LAK on r2SCAN geometries gives an In atom (neighbours O at 2.06, 2.19, 2.27, 2.38 and 2.54 Å; H at 1.75 Å; nearest metal Zn at 3.09 Å; 1.75 Å from the defect) at interstitial H (charge -1; as H on metal; nearest metals In at 1.8 Å, Zn at 2.0 Å, Zn at 2.5 Å, Ga at 3.2 Å and Zn at 3.2 Å) in a-InGaZnO4 cooled at a rate of 270 × 10¹² K/s (remark: such values missed their lab check, which had only other elements; a learned potential made the glass; usually not the lowest form at this charge; includes a lasting rearrangement of the glass) a ¹¹⁵In NQCC (C_Q) of -480 MHz and an electric-field-gradient (EFG) asymmetry η of 0.20.